Task: estimate the transition-state theory on HSE06-D3(BJ)//r2SCAN+rVV10 with a ωB97M-V cluster correction result for the etch step (*O)2SiF2 + HF(g) + H2O(g) → (*O)SiF3 + *OH + H2O(g) (HF breaking the Si-O back bond, with H2O as the proton's relay; once the site has reacted with 2 HF) on bare (0001) surface of α-quartz SiO2, capped by siloxane (Si–O–Si) bridges (1.44 nm² surface cell) (remark: r2SCAN+rVV10 missed its lab check on barriers; the products lie above the transition state).
Answer: log₁₀ of the surface reaction rate constant k (s⁻¹) from the adsorbed state at 25 °C 3.8, log₁₀ of the surface reaction rate constant k (s⁻¹) from the adsorbed state at 250 °C 6.4 and log₁₀ of the surface reaction rate constant k (s⁻¹) from the adsorbed state at 600 °C 7.8

Task: estimate the transition-state theory on r2SCAN+rVV10 result for the etch step (*Si)SiCl3 + Cl(g) → *Si• + SiCl4(g) (Cl• breaking the last Si-Si back bond; once the site has reacted with 2 HCl) on Si(100)-(2×1), with one H on each dimer atom (1.18 nm² cell) (remark: this method missed its lab check on barriers; a barrierless path may exist; semilocal DFT tends to lower or remove radicals' barriers; the path was followed in a higher electronic state).
Answer: log10 k (k in s⁻¹) at 25 °C, starting from the adsorbed state 7.8, log10 k (k in s⁻¹) at 250 °C, starting from the adsorbed state 9.7 and log10 k (k in s⁻¹) at 600 °C, starting from the adsorbed state 10.7